First-principles data

orthorhombic Sc4AsTe3 (Cmmm) by DFT-r2SCAN → absorption of a small sphere in water (400 to 700 nm) 13 μm²/μm³, absorption of a small sphere in water (700 to 1350 nm) 13 μm²/μm³